First-principles data

r2SCAN predicts that SrPbO3 (Pm-3m) has a shear modulus (VRH average) of 67.94 GPa, a Young's modulus E in the Hill approximation of 173.2 GPa, a C11 of 253.7 GPa, a C12 of 65.46 GPa, a C44 of 54.49 GPa and a ν_H of 0.275. MEAM (force field) predicts that MnFe5Ni6 (P4/mmm) has a lowest zone-centre optic mode frequency (negative when imaginary) of 44.64 cm⁻¹. CHGNet 0.3.0 (machine-learned potential) predicts that CdS (P63mc) (+2.4% shear strain between [11-20] and [1-100]) has an E(ε) − E(0) of 0.522 meV/atom and a stress in shear of 0.250 GPa. PBE+D3(BJ) gives CdSn3O4 (P4mm) an average electron effective mass of 0.92 m_0.